According to GGA-PBE, Ba₇CaZr₈O₂₄ in No. 221 (same cell size and shape as Sr₇CaZr₈O₂₄) has a computed band gap of 3.22 eV. At the rSCAN level, SiGe₅N₈ in No. 6 shows a computed band gap of 3.10 eV. According to GGA-PBE, InAlO₂ in No. 166 has a computed band gap of 0.00 eV. At the r²SCAN level, wurtzite CdS in P63mc (at 3 GPa) shows a computed band gap of 1.52 eV. As measured, CdS (hexagonal, P63mc) at ambient pressure has a band gap of 2.42 eV. According to r²SCAN, Zr₃Si₃N₈ in No. 146 (+2.4% biaxial strain parallel to (0001)) has a computed band gap of 2.83 eV. At the HSE level, Ge3Si3N8 in R3 shows a computed band gap of 4.68 eV. According to HSE, InGaAsP in No. 25 has a computed band gap of 0.88 eV. According to HSE, TaRuO₄ in No. 47 has a computed band gap of 0.00 eV.